Simulation summary

Cl at the Σ5 (310)[001] symmetric tilt grain boundary in bcc Mo, sitting substitutionally on Mo positions, solute excess counted as 1.27 solute atoms per nm² by r2SCAN → smallest distance between an chlorine atom and any molybdenum atom 2.46 Å, Bader-analysis charge state of the chlorine solute (negative = electrons gained) -0.83 e, change in grain boundary normal expansion with respect to the clean boundary -0.01 Å